| Formula | Case | Theory | Bader charge of Sr (average) [e] | Bader charge of Zr (average) [e] | Bader charge of O (average) [e] |
|---|---|---|---|---|---|
| polar Pca2₁ phase of ZrO2 with 6.25 cat.% Sr and compensating vacancies on 3.12% of O sites | in-plane lattice fixed to the polar phase's (111) plane at -2% biaxial strain, most stable orientation of this phase, one Zr30Sr2O62 special quasirandom structure | r2SCAN+rVV10 | 1.60 | 2.68 | -1.35 |